DFT results

Q: What does rev-vdW-DF2 give for the band of the antisymmetric N-H stretch of NH2 bonded to Si (4 modes per cell) on (NH$_2$ + H)/Si(100)-(2×1) with one pair on every dimer and all pairs oriented alike along the row (cell area 1.2 nm²)?
A: The average length of the stretching bonds is 1.023 Å.